Calculated properties

r²SCAN+U predicts that LaMnF$_{6}$ (Pnma) has a cell volume per atom of 13 Å³ per atom.
r²SCAN+U gives YMnO$_{2}$(BO$_{3}$) (C2/m) a cell volume per atom of 11 Å³ per atom.
r²SCAN gives Mg$_{5}$Fe$_{2}$O$_{8}$ (P-3m1) a cell volume per atom of 10 Å³ per atom.
r²SCAN predicts that MnFeRu$_{4}$Sn$_{2}$ (P4/mmm) has a cell volume per atom of 15 Å³ per atom.
r²SCAN+rVV10 predicts that InTeSe$_{2}$ (P4$_{2}$2$_{1}$2) has a cell volume per atom of 32 Å³ per atom.
r²SCAN+U+rVV10 gives NiMo$_{2}$O$_{7}$ (P2$_{1}$/c) a cell volume per atom of 12 Å³ per atom.
r²SCAN+rVV10 predicts that Tl9BiTe6 (I4/m) has a cell volume per atom of 32 Å³ per atom.
r²SCAN gives Pa2CrSi2 (Immm) a cell volume per atom of 19 Å³ per atom.